DFT results

compound & symmetry & case & functional & remark & result \\
\hline
ordered In$_{0.8}$Ga$_{0.2}$P$_{0.8}$Sb$_{0.2}$ & Imm2, orthorhombic & at 4.5 GPa & HSE06 & without LO-TO splitting & highest-frequency Γ mode without LO–TO splitting 360 cm-1 \\
cesium potassium telluride (CsKTe) & P4$_2$/mmc, tetragonal & - & HSE06 & - & lowest Γ-point phonon frequency excluding acoustic modes (imaginary reported as negative) 39.15 cm-1 \\
Cd$_2$PtAg intermetallic & P4/mmm, tetragonal & - & r2SCAN-L & - & formation energy -0.21 eV/atom \\
scandium calcium tin oxide (Sc$_2$CaSnO$_6$) & R3, rhombohedral & - & LAK & doubtful & hole effective mass (harmonic mean over directions) 2.995 mₑ \\
TiPdPtAu intermetallic & I$\bar{4}$m2, tetragonal & - & PBEsol & - & single-crystal elastic constant C13 175.8 GPa; single-crystal elastic constant C33 317.6 GPa; single-crystal elastic constant C44 114.3 GPa; free-carrier plasma energy averaged over all directions 4.181 eV; in-plane Drude plasma frequency 3.761 eV; intraband plasma energy for polarisation parallel to the c axis 4.915 eV \\
SmBi2O4Br & P4/mmm & - & PBEsol & - & lowest Γ-point phonon frequency excluding acoustic modes (imaginary reported as negative) 55.36 cm-1 \\
Fr3Cs2HBr4 & C2/m & - & PBEsol & - & mean atomic volume 45.5 Å3/atom \\
indium gallium sulfide (InGaS$_3$) & Cmc2$_1$, orthorhombic & - & r2SCAN+rVV10 & - & mean atomic volume 22.3 Å3/atom \\
InLi$_2$RbBr$_5$Cl & P1, triclinic & - & PBEsol & doubtful & hole effective mass (harmonic mean over directions) 1.345 mₑ \\
CaGeTe$_2$ & P1, triclinic & - & optB88-vdW & - & mean atomic volume 31.5 Å3/atom \\
Zr$_3$NbPd$_4$Ga$_4$ intermetallic & Cm, monoclinic & - & r2SCAN & - & density of electronic states g(E) within roughly 0.4 eV on either side of the Fermi level 0.634 states/eV per atom; highest Γ-point phonon frequency of the simulation cell 238.4 cm-1; E$_{mix}$ (ref. NbPdGa and ZrPdGa, both I4mm) 11.28 meV atom⁻¹ \\
MgCd2HgTe4 & P-42m & at 1 GPa & LDA & without LO-TO splitting & highest-frequency Γ mode without LO–TO splitting 269 cm-1 \\